Calculated properties

compound  space group  case  functional  remark  result
Ba$_{3}$Pb$_{4}$  #71  -  SCAN+rVV10  -  DOS near E$_{F}$ (about ±0.2 eV) 0.639 states/eV per atom
TaNbVN$_{3}$  #156  ε$_{biax}$ = +0.5% in the (0001) plane  rev-vdW-DF2  -  DOS near E$_{F}$ (about ±0.2 eV) 0.140 states/eV per atom; E$_{strained}$ − E$_{unstrained}$ 1.159 meV per atom; average in-plane stress (tensile positive) 3.603 GPa
Zr2NiSbP  P63/mmc  on the lattice of Zr2NiAsP  r2SCAN  doubtful  DOS near E$_{F}$ (about ±0.2 eV) 0.345 states/eV per atom
Co$_{3}$AgCu$_{2}$  #156  -  r2SCAN  -  DOS near E$_{F}$ (about ±0.2 eV) 0.541 states/eV per atom; spin polarization around the Fermi energy -50.54 %; max. atomic spin moment m$_{s}$ 1.960 μB
Sc3Co2Ag3  P-62m  -  r2SCAN  -  DOS near E$_{F}$ (about ±0.2 eV) 0.601 states/eV per atom; G$_{Hill}$ 38.43 GPa; Young's modulus (Voigt–Reuss–Hill average) 102.5 GPa; single-crystal elastic constant C11 166.7 GPa; single-crystal elastic constant C12 81.81 GPa; single-crystal elastic constant C13 79.17 GPa
LuGa$_{2}$Al$_{2}$  #139  -  LDA  -  DOS near E$_{F}$ (about ±0.2 eV) 0.389 states/eV per atom
SrMg$_{6}$Al$_{2}$  #123  ε$_{biax}$ = +1.5% in the (001) plane, all other strains zero  TM  doubtful  DOS near E$_{F}$ (about ±0.2 eV) 0.390 states/eV per atom
Sc$_{2}$Pd$_{6}$B  #225  -  HSE06  doubtful: the average over energy may be far from the value at the Fermi level itself, and can even change the other way  DOS near E$_{F}$ (about ±0.2 eV) 0.620 states/eV per atom